DFT results

Within HSE06, the (11-20) Ru5Ni3 surface (P-6m2, #187) (6.6 Å film) is found to have a workfunction of 4.45 eV. Within rVV10, a sheet of Hf2TiS5Se (Cm) (3 layers) is found to have an ionization energy of 6.11 eV. Within r²SCAN+rVV10, a neutral Al-on-Fe antisite defect in LuFe4Al8 (I4/mmm, #139) (26-atom cell) is found to have a mean density of states in a window of roughly ±0.4 eV centred on EF of 0.432 states/eV per atom, a spin polarisation near the Fermi level of -30.08 %, a net spin magnetization integrated over the cell of 11.38 Bohr magnetons and a max. atomic spin moment ms of 2.128 Bohr magnetons. Within PBEsol, LiCu2TaSe3S (Cm, #8) is found to have an atomic volume of 23.7 Å^3/atom.